When AlAgBa2 (space group R3m, no. 160) is calculated with r²SCAN+rVV10, the layer thickness z_max − z_min from atomic coordinates is 4.15 Å, the single-layer strain on separation from the parent crystal is 0.6 %, the bulk layer spacing d is 8.32 Å and the minimum interlayer atom–atom distance is 4.89 Å.
When GeSi2As3 (space group C2/m, no. 12) is calculated with r²SCAN+rVV10, the layer thickness z_max − z_min from atomic coordinates is 4.91 Å, the bulk layer spacing d is 7.01 Å and the minimum interlayer atom–atom distance is 3.64 Å.
We ran r²SCAN+rVV10 on C5H3ClCuN2O2 (space group Pc, no. 7) and found that its layer thickness z_max − z_min from atomic coordinates is 9.78 Å, its bulk layer spacing d is 10.37 Å and its minimum interlayer atom–atom distance is 2.27 Å.
We ran r²SCAN+rVV10 on PdMn2Te6 (space group P-31m, no. 162) and found that its layer thickness z_max − z_min from atomic coordinates is 3.11 Å, its single-layer strain on separation from the parent crystal is -4.1 %, its bulk layer spacing d is 5.65 Å and its minimum interlayer atom–atom distance is 3.57 Å.
When Pd3P2Se6S2 (space group P-3m1) is calculated with r²SCAN+rVV10, the layer thickness z_max − z_min from atomic coordinates is 9.00 Å, the single-layer strain on separation from the parent crystal is -0.3 %, the bulk layer spacing d is 7.35 Å and the minimum interlayer atom–atom distance is 3.53 Å.
We ran r²SCAN+rVV10 on NbVS4 (space group Pm) and found that its layer thickness z_max − z_min from atomic coordinates is 3.08 Å, its single-layer strain on separation from the parent crystal is 0.0 %, its bulk layer spacing d is 6.08 Å and its minimum interlayer atom–atom distance is 3.55 Å.
We ran r²SCAN+rVV10 on ZrSe2 (space group P-3m1, no. 164) and found that its layer thickness z_max − z_min from atomic coordinates is 3.13 Å, its single-layer strain on separation from the parent crystal is 0.0 %, its bulk layer spacing d is 6.18 Å and its minimum interlayer atom–atom distance is 3.75 Å.
When Sn2Se3S (space group Pm) is calculated with r²SCAN+rVV10, the layer thickness z_max − z_min from atomic coordinates is 3.19 Å, the single-layer strain on separation from the parent crystal is -0.2 %, the bulk layer spacing d is 6.18 Å and the minimum interlayer atom–atom distance is 3.71 Å.
When VBr3 (space group P-1, no. 2) is calculated with r²SCAN+U+rVV10, the layer thickness z_max − z_min from atomic coordinates is 2.95 Å, the bulk layer spacing d is 6.15 Å and the minimum interlayer atom–atom distance is 3.81 Å.
When YBiO2I2 (space group P4mm) is calculated with r²SCAN+rVV10, the layer thickness z_max − z_min from atomic coordinates is 6.06 Å, the single-layer strain on separation from the parent crystal is 0.0 %, the bulk layer spacing d is 9.22 Å and the minimum interlayer atom–atom distance is 4.23 Å.
When CuAsTe2 (space group Pnma, no. 62) is calculated with r²SCAN+rVV10, the layer thickness z_max − z_min from atomic coordinates is 5.47 Å, the bulk layer spacing d is 7.77 Å and the minimum interlayer atom–atom distance is 3.28 Å.
When YOCl (space group R-3m, no. 166) is calculated with r²SCAN+rVV10, the layer thickness z_max − z_min from atomic coordinates is 6.32 Å, the single-layer strain on separation from the parent crystal is 0.0 %, the bulk layer spacing d is 9.30 Å and the minimum interlayer atom–atom distance is 3.71 Å.
We ran r²SCAN+rVV10 on Pu2TeI2 (space group R-3m, no. 166) and found that its layer thickness z_max − z_min from atomic coordinates is 7.60 Å, its single-layer strain on separation from the parent crystal is 0.0 %, its bulk layer spacing d is 10.90 Å and its minimum interlayer atom–atom distance is 4.18 Å.
When Ca2Ni (space group Pnma) is calculated with r²SCAN+rVV10, the layer thickness z_max − z_min from atomic coordinates is 4.59 Å, the bulk layer spacing d is 7.25 Å and the minimum interlayer atom–atom distance is 3.95 Å.
We ran r²SCAN+rVV10 on HgNH2Cl (space group Pmma, no. 51) and found that its layer thickness z_max − z_min from atomic coordinates is 3.81 Å, its bulk layer spacing d is 5.08 Å and its minimum interlayer atom–atom distance is 2.29 Å.
When GdBr2Cl (space group C2/m, no. 12) is calculated with r²SCAN+rVV10, the layer thickness z_max − z_min from atomic coordinates is 3.23 Å, the bulk layer spacing d is 6.28 Å and the minimum interlayer atom–atom distance is 3.87 Å.
We ran r²SCAN+rVV10 on PdSrBa (space group P3m1, no. 156) and found that its layer thickness z_max − z_min from atomic coordinates is 3.22 Å, its single-layer strain on separation from the parent crystal is 1.5 %, its bulk layer spacing d is 7.33 Å and its minimum interlayer atom–atom distance is 4.70 Å.
We ran r²SCAN+U+rVV10 on MnOHCl (space group Pnma, no. 62) and found that its layer thickness z_max − z_min from atomic coordinates is 3.86 Å, its bulk layer spacing d is 5.33 Å and its minimum interlayer atom–atom distance is 2.59 Å.
When NbHSe2 (space group R3m, no. 160) is calculated with r²SCAN+rVV10, the layer thickness z_max − z_min from atomic coordinates is 3.50 Å, the single-layer strain on separation from the parent crystal is 0.0 %, the bulk layer spacing d is 6.68 Å and the minimum interlayer atom–atom distance is 3.74 Å.
We ran r²SCAN+rVV10 on Pd(AsF6)2 (space group P-1) and found that its layer thickness z_max − z_min from atomic coordinates is 7.04 Å, its bulk layer spacing d is 8.00 Å and its minimum interlayer atom–atom distance is 2.85 Å.
We ran r²SCAN+rVV10 on Zn(H2PO4)2·2H2O (space group P2_1/c, no. 14) and found that its layer thickness z_max − z_min from atomic coordinates is 4.91 Å, its bulk layer spacing d is 4.30 Å and its minimum interlayer atom–atom distance is 1.65 Å.
We ran r²SCAN+rVV10 on BaNi (space group R-3m) and found that its layer thickness z_max − z_min from atomic coordinates is 4.10 Å, its single-layer strain on separation from the parent crystal is 0.0 %, its bulk layer spacing d is 8.43 Å and its minimum interlayer atom–atom distance is 4.93 Å.
We ran r²SCAN+rVV10 on C14H10Cl4Fe2N8 (space group P2_1/c, no. 14) and found that its layer thickness z_max − z_min from atomic coordinates is 14.71 Å, its bulk layer spacing d is 14.33 Å and its minimum interlayer atom–atom distance is 2.30 Å.
When PdSe2Cl2 (space group C2/m, no. 12) is calculated with r²SCAN+rVV10, the layer thickness z_max − z_min from atomic coordinates is 4.34 Å, the bulk layer spacing d is 6.51 Å and the minimum interlayer atom–atom distance is 3.50 Å.